DFT results

compound & space group & case & functional & remark & result \\
\hline
AlN in the flat-layer P6_3/mmc-type hexagonal structure (planarity imposed), cation sites 6.25% occupied by Ge and 2.08% vacant for charge neutrality & - & stress-free, one quasi-random Al44Ge3N48 cell & r²SCAN+rVV10 & - & average effective coordination number of Al 4.6; average bond length lav of Al 1.941 Å; average effective coordination number of Ge 4.4; average bond length lav of Ge 1.912 Å; average effective coordination number of N 4.5; average bond length lav of N 1.940 Å \\
amorphous Ga2O3 & - & O atom (bonded to 3 Ga; 2.76 Å from the defect) at an O vacancy holding one H (charge +1; as H on metal; the missing O was bonded to 3 Ga; nearest metals Ga at 1.7 Å, Ga at 2.0 Å, Ga at 2.0 Å, Ga at 2.9 Å and Ga at 3.1 Å) & r2SCAN & not checked against measurements; a learned potential made the glass; without the cell's charged background, about 0.2 eV higher per unit of positive charge; with the core hole its sign may differ & initial-state O 1s core-level shift (CLS) from the mean O binding energy in the defect-free film -0.40 eV; initial-state chemical shift of the O 1s XPS binding energy from the same atom's defect-free value 0.12 eV \\
CF3I/Cu(111), clean surface & - & coverage 1.14 per nm², intact & rev-vdW-DF2 & - & shortest bond length between an I atom of the adsorbate and an Cu atom of the surface 2.72 Å \\
Mn at the coincidence interface of Cu(111) with N-terminated TiN(111) & - & substituting on the most open Cu site, one solute atom per 0.66 nm², matched at 4:3 surface cells, rotated by 30°, TiN strained by -2.4% and -2.4% & r2SCAN & not checked against measurements; an idealized interface, with no sites tried inside the TiN & energy of the segregated solute minus that of the solute on a substitutional site in bulk Cu -0.03 eV \\
CCHCH2CCCHCHC* → CCH2CHC* + CCHCHC* on Ru(0001) & - & - & harmonic transition-state theory on rev-vdW-DF2 & this method missed its lab check on barriers; close to its periodic image, so may depend on the cell's size & base-10 logarithm of the forward reaction rate constant in s⁻¹ at 200 °C 4.6; base-10 logarithm of the forward reaction rate constant in s⁻¹ at 300 °C 6.1; base-10 logarithm of the forward reaction rate constant in s⁻¹ at 400 °C 7.2; log10 of the reverse reaction rate per site in s⁻¹ at unit coverages and 300 °C 1.1 \\
t-phase ZrO2 (space group P42/nmc) with 6.25 cation% Ge & - & clamped to the polar phase's (001) plane at 0% biaxial strain, in its own lowest orientation, one quasi-random Zr30Ge2O64 cell & r²SCAN+rVV10 & - & mean BEC of Ge 3.96 e; mean BEC of Zr 5.39 e; mean BEC of O -2.65 e \\
breakdown of the acetylacetonate complex Al(N(CH3)2)2(acac) into Al(N(CH3)2)(acac) and N(CH3)2 (all adsorbed) on the aluminum/cobalt-terminated (110) face of CoAl & - & acac: acetylacetonate & harmonic transition-state theory on rev-vdW-DF2 & this method missed its lab check on barriers; the program warned about an electronic state & base-10 logarithm of the forward reaction rate constant in s⁻¹ at 200 °C 4.3; base-10 logarithm of the forward reaction rate constant in s⁻¹ at 300 °C 6.0; base-10 logarithm of the forward reaction rate constant in s⁻¹ at 400 °C 7.2; log10 of the reverse reaction rate per site in s⁻¹ at unit coverages and 300 °C 2.5; log10 of the probability of reaction per surface impingement from the gas at 300 °C 0.0 \\
non-crystalline In–Ga–Zn oxide with [In]:[Ga]:[Zn] = 1:2:1 & - & O atom (bonded to 1 In and 3 Ga at 1.86 to 2.25 Å), defect-free, quenched sample 3 & LAK on r²SCAN geometries & such values missed their lab check; a learned potential made the glass & oxygen-17 quadrupolar coupling C_Q 4.28 MHz \\
bare, unpassivated (0001) surface of the α polymorph of Al2O3 & - & Cl atom (bonded to Al of the surface) of reacted BCl3 (split into BCl2 (on Al and O) and Cl (on Al)), coverage 0.73 per nm² & r²SCAN ΔSCF on r²SCAN+rVV10 geometries & its lab check passed, but had no case like this; other products may be lower & Cl 2p3/2 BE (vs. E_vac of the adsorbate-free surface, one-point calibration to experiment) 203.28 eV \\
H2O/α-cristobalite SiO2(101) with 4.9 Si–H nm⁻² & - & coverage 0.61 per nm², intact & RPBE-D3//r²SCAN+rVV10 & not checked against measurements & adsorption energy, negative when adsorption is favourable -0.20 eV \\
nitrogen incorporated in place of oxygen in an amorphous oxide of In, Ga and Zn in the atomic ratio 1:3:2 & - & at an O site originally bonded to Ga at 1.85 Å, In at 2.06 Å, In at 2.12 Å, Zn at 2.47 Å, Fermi level at the conduction band minimum, against ½N2 and ½O2 & HSE06 & a learned potential made the glass; not checked against measurements, and a related check on crystals missed; a single hole may be bound too weakly; one site in one model & E_f (q = 0) 4.63 eV \\
H⁺ release from aqueous [Ni(CH2N5)(H2O)5]⁺ to form dissolved [Ni(CH2N5)(OH)(H2O)4] & - & ligand, in any protonation state: 5-aminotetrazolate & r²SCAN-D4/SMD//B3LYP-D4 with no outer waters and a literature proton hydration energy & the same calculation in ωB97M-V/SMD missed its lab check; the method's mean absolute error on like measurements is 4.0 log units & pKa value at 25 °C 11.1 \\
dissociative attachment process e + Ta(SiH3)F4 → F + Ta(SiH3)F3⁻ in the gas phase & - & - & ωB97M-V//ωB97X-D3(BJ) & not checked against measurements & thermochemical threshold Eth(0 K) 4.45 eV \\
a-InGaZnO4 (low density, 5.24 g/cc) & - & O atom (bonded to 2 Ga and 1 Zn at 1.83 to 1.89 Å), defect-free, quenched sample 6 & r²SCAN with semicore states & such values missed their lab check; a learned potential made the glass & oxygen-17 quadrupolar coupling C_Q 5.73 MHz \\
aqueous cleavage of the Si-O bond of Si(OSiH3)F2-OSiH3 (a cluster model of SiO2) by water (helped by NH4⁺) & - & 3 further explicit waters, etchant at 1 mol/L, associative path & PBE0-D3(BJ)/SMD//B3LYP-D4 & this method missed its lab check; the change with temperature is unreliable & decadic logarithm of the Eyring–Polanyi rate per bond in s⁻¹ at 80 °C with etchant at 1 mol dm⁻³ 2.5 \\
gas-phase ion-pair formation e⁻ + TiCpMe → TiCp⁺ + CH3⁻ + e⁻ & - & - & ωB97M-V//ωB97X-D3(BJ) & not checked against measurements & thermochemical threshold Eth(0 K) 8.41 eV \\
zinc-blende AlAs & F-43m & Zn on Al's site & HSE06 & - & dNN(Zn–As) at q = 0 2.44 Å; Zn displacement from the ideal lattice site, charge state 0 0.05 Å; dNN(Zn–As) at q = -1 2.46 Å; Zn displacement from the ideal lattice site, charge state -1 0.00 Å \\
tetragonal (P42/nmc) Hf0.5Zr0.5O2 with Ca on 6.25% of the cation sites and W on 6.25% of the cation sites & - & stress-free, one quasi-random Hf14Zr14Ca2W2O64 cell & PBEsol & the same calculation in r2SCAN+rVV10 missed its lab check; the tetragonal cell is distorted, and is tetragonal only on average & direction-averaged clamped-strain static permittivity 41.5; smallest principal component of the clamped static dielectric tensor 23.4; ε2^S (static, ε1^S ≤ ε2^S ≤ ε3^S, principal values) 44.7; largest eigenvalue of the static dielectric tensor at fixed strain 56.4 \\
α-germanium selenide & Pnma & P_Ge defect & DD-RSH-CAM & this method missed its lab check & (1+/1−) level relative to the valence band maximum 0.87 eV; (1+/1−) level's depth below the conduction band minimum 0.42 eV \\
O3 on clean GaN(10-10) & - & coverage 1.01 per nm², reacted: split into O2 (on Ga) and O (on N), 1 O-O bond opened & RPBE-D3//r²SCAN+rVV10 & not checked against measurements; other products may be lower & energy change on reactive adsorption of the gas-phase molecule (negative if exothermic) -2.60 eV \\
the reaction Mo(N(CH3)2)4(NH)* → Mo(N(CH3)2)4* + NH* on Mo/N-terminated β-Mo2N(001) & - & - & harmonic transition-state theory on r²SCAN+rVV10//rev-vdW-DF2 & the same calculation in rev-vdW-DF2 missed its lab check on barriers & base-10 logarithm of the forward reaction rate constant in s⁻¹ at 200 °C 0.5; base-10 logarithm of the forward reaction rate constant in s⁻¹ at 300 °C 2.7; base-10 logarithm of the forward reaction rate constant in s⁻¹ at 400 °C 4.2 \\
adsorbate-free Pt (111) facet & - & Cl atom (bonded to 3 Pt of the surface) of reacted SiMe3Cl (split into C3H9Si (on Pt) and Cl (on Pt)), coverage 0.94 per nm² & r²SCAN on r²SCAN+rVV10 geometries & other products may be lower & Q_Bader of Cl (ground state) -0.33 e; Bader charge of Cl with the core hole (hole charge included) 0.02 e; adsorbate Bader electron gain in the core-hole state (overstates charge transfer) 0.67 \\
β-Si3N4(0001) with 6.0 NH2 and 6.0 NH per nm² & - & Al atom (bonded to 3 C, and to N of the surface) of intact adsorbed AlMe3, coverage 0.67 per nm² & r²SCAN on r²SCAN+rVV10 geometries & - & Q_Bader of Al (ground state) 2.31 e; Bader charge of Al with the core hole (hole charge included) 2.40 e; adsorbate Bader electron gain in the core-hole state (overstates charge transfer) 0.17 \\
one Y atom on free-standing pristine monolayer 1H-MoSe2 & - & where it lands, in a periodic sheet of 81 atoms & HSE06+rVV10 on r²SCAN+rVV10 geometries & - & E_HOMO − E_vac (atom side) -3.98 eV; ε_LUMO relative to E_vac on the atom's side -3.54 eV \\
gaseous WF5(OH) & - & name: pentafluoro(hydroxo)tungsten & ωB97M-V//ωB97X-D3(BJ) & - & contribution of tungsten 5d atomic orbitals to the molecular orbital holding the excess electron in the relaxed anion 67 %; contribution of fluorine 2p atomic orbitals to the molecular orbital holding the excess electron in the relaxed anion 21 %; weight of the relaxed anion's excess-electron orbital outside the span of the occupied free-atom shells 6 %; √⟨r²⟩ of the excess-electron orbital at the anion's equilibrium structure 1.4 Å \\
gaseous Ga(OMe)2 & - & name: dimethoxogallium & ωB97X-D3(BJ) & - & zero-point energy correction 2.258 eV \\
the gas-phase reaction BH2I → BH2 + I & - & - & a collision-limit estimate on ωB97M(2)//PBE0-D3(BJ) & not checked against measurements & upper bound on log10(k∞/s⁻¹) at 200 °C -23.6; upper bound on log10(k∞/s⁻¹) at 300 °C -16.6; upper bound on log10(k∞/s⁻¹) at 400 °C -11.7 \\
nickel monosilicide (NiSi) & Pnma & unsupported (100) film with a thickness of 0.77 nm, made, 12 atomic layers, both faces Si-terminated and cut 0.87 Å above the next Ni layer & r2SCAN & this method missed its lab check on elements' work functions & workfunction ϕ 4.90 eV \\
gaseous PMe2⁺ & - & singlet, cation of: dimethylphosphorus & ωB97X-D3(BJ) & - & distance between the central P atom and a coordinating C atom 1.771 Å; angle subtended at P by two C atoms 103 deg \\
Mg-Ti co-doped wurtzite GaN with 25% Mg and 25% Ti on the cation sites & - & stress-free, one quasi-random Ga24Mg12Ti12N48 cell & r²SCAN+rVV10 & this method missed its lab check & ordinary component of the high-frequency dielectric tensor, E ⊥ c 5.86; out-of-plane optical dielectric constant (parallel to c) 6.07 \\
FeSi-type RuSi & P213 & Se on Si's site & DD-RSH-CAM & a further charge may be stable; this method missed its lab check & q_min (lowest stable charge state) 0.00 e \\
SiO2/Si(001) (model 3) & - & Si atom (bonded to 1 O at 1.64 Å and 3 Si at 2.30 to 2.37 Å; bonded to the added O; 0.8 Å into the Si from the interface) at a Si dangling bond (backed by three Si, a centre of the Pb family) with added OH (charge 0; 0.3 Å into the Si from the interface) in a stack & HSE06 ΔSCF & atoms' shifts narrowly missed their lab check; one small model of the interface; includes a wider rearrangement of the stack; atoms move off their sites; the frozen core made Si's shifts 12% too large in test molecules & XPS binding-energy shift of Si 2p from the same atom's defect-free value 0.55 eV \\